Simulation summary

r2SCAN+rVV10 predicts that PdGeO3 (space group C2/m) (remark: doubtful) has a hole mass (harmonic mean over directions) of 3.148 m_e. LAK predicts that CaSrS2O8 (space group R-3) (uniaxially strained by +1.6% along [0001], zero transverse strain) has a hole mass (harmonic mean over directions) of 2.802 m_e. DFT (LDA) gives carbon dioxide (space group Pbcn) (at a pressure of 6 GPa) (remark: doubtful) a hole mass (harmonic mean over directions) of 1.916 m_e. DFT (LDA) predicts that C8H12 (space group C2/c) (remark: doubtful) has a hole mass (harmonic mean over directions) of 4.828 m_e. HISS predicts that C10H6Ga2F4N4 (space group C2/m) (remark: doubtful) has a hole mass (harmonic mean over directions) of 2.469 m_e. HSE06+D3 gives AgNCO (space group P21/m) (at a pressure of 3 GPa) (remark: doubtful) a hole mass (harmonic mean over directions) of 1.424 m_e. DFT-HSE06 predicts that Ti2SiGeO8 (space group I-4m2) (remark: doubtful) has a hole mass (harmonic mean over directions) of 1.903 m_e. TASK predicts that anti-Ruddlesden-Popper Sr4Sb2O (space group I4/mmm) has a hole mass (harmonic mean over directions) of 0.416 m_e. mBJ gives MgHgSn2O6 (space group R3) a hole mass (harmonic mean over directions) of 2.250 m_e. DFT-r2SCAN predicts that scandium(III) sulfide (space group Fddd) (+2.4% (001) biaxial strain) has a hole mass (harmonic mean over directions) of 0.455 m_e, an energy relative to the unstrained cell of 9.522 meV/atom and a mean in-plane stress, positive in tension of 2.868 GPa. rev-vdW-DF2 gives HfZrPdS6 (hafnium zirconium palladium sulfide) (space group P1) (+2% (010) biaxial strain) (remark: doubtful: it relaxed to a cell whose proportions differ from the given one's by over 8%) a hole mass (harmonic mean over directions) of 0.642 m_e, an energy relative to the unstrained cell of 5.515 meV/atom and a mean in-plane stress, positive in tension of 1.902 GPa. mTASK predicts that Sn2Pb3SSe4 (space group R3m) (remark: doubtful) has a hole mass (harmonic mean over directions) of 0.117 m_e.